Rb₂AuSb in Cmcm, No. 63 / r²SCAN+rVV10 / energy offset between the first and second valence bands 0.50 eV